- (1 3 0)-oriented LaZn$_{3}$Ge surface (space group Cmcm): r2SCAN work function 3.50 eV
- (1 1 0)-oriented HfZn surface (space group Pm$\bar{3}$m): r2SCAN work function 4.30 eV
- HfTaB3 (space group Cmcm), (151) surface: r2SCAN work function 3.98 eV
- (0 0 1)-oriented La$_{3}$SnO$_{2}$ surface (space group I4/mmm): r2SCAN work function 2.51 eV
- (0 1 0)-oriented Li$_{4}$PdSn surface (space group Cmcm): r2SCAN work function 2.94 eV
- (10$\bar{1}$0)-oriented Sc$_{2}$InN surface (space group P6$_{3}$/mmc): r2SCAN work function 3.49 eV
- (1 1 0)-oriented Co$_{4}$Ga$_{13}$ surface (space group C2/m), no spin: r2SCAN work function 4.42 eV
- (1 1 $\bar{1}$)-oriented Fe$_{5}$Sn surface (space group C2/m): r2SCAN work function 3.85 eV
- (1 2 0)-oriented orthorhombic perovskite CaVO$_{3}$ surface: r2SCAN work function 4.09 eV
- (1 0 $\bar{1}$)-oriented Ti$_{2}$NbC$_{2}$ surface (space group C2/c): r2SCAN work function 3.84 eV
- (1 0 1)-oriented ZrMnAs surface (space group Pnma): r²SCAN+rVV10 work function 3.71 eV
- (1 0 $\bar{1}$)-oriented La$_{2}$Pt$_{4}$B surface (space group P2$_{1}$/m): r2SCAN work function 2.21 eV
- (1 0 0)-oriented SrYPd$_{2}$ surface (space group P2$_{1}$/m): r²SCAN+rVV10 work function 2.62 eV
- (0 1 0)-oriented FeCo$_{6}$Al$_{3}$ surface (space group P2$_{1}$/m): r2SCAN work function 4.81 eV
- (1 1 0)-oriented Bi$_{12}$GaO$_{20}$ surface (space group I23): r²SCAN+rVV10 work function 5.24 eV
- (1 1 0)-oriented HfVGe surface (space group I4/mmm): r2SCAN work function 4.08 eV